Computed values

formula  space group  case  functional  remark  result
Y3Te2S2  C2/m, monoclinic  (001) face, 7.2 Å thick  hybrid DFT (HSE06)  doubtful: it includes the strain energy of another functional's geometry  surface energy 0.38 J/m2
La3BiO  R-3m  C substituting for O, 1 in 7  DFT (PBEsol)  -  density of states within about 0.4 eV of the Fermi level 0.981 states/eV per atom
Ge6SnSe8  R-3  -  SOGGA  -  hole mass (harmonic mean over directions) 0.827 m_e
Mo2Rh3Co3  P-6m2, hexagonal  point defect Au_Co, 1/9 substitution  SevenNet-l3i5 (machine-learned potential)  -  substitution energy 0.27 eV